Simulation summary

compound & system & method & remark & ETS − E(separated reactants) [eV] & ETS − EIS, with the adsorbed state as initial state (IS) [eV] & ΔETS, inhibited minus uninhibited surface, each at its best site [eV] & reaction energy to the adsorbed products, relative to the separated reactants [eV] \\
\hline
a-HfO2 with a surface OH coverage of 6.7 per nm² & reaction HfCl4 → HfCl3* + Cl* at a full inhibitor layer of hexafluoroacetylacetone (enol) (bound by Hhfac + OH* → C5HO2F6* + H2O; 2.5 per nm²), less one molecule per cell,, 1.19 nm² cell & optB88-vdW//r²SCAN+rVV10 & not checked against measurements; one patch of a glass that a learned potential made; the reference layer relaxed to a lower form & -1.06 & 0.36 & 0.94 & -1.83 \\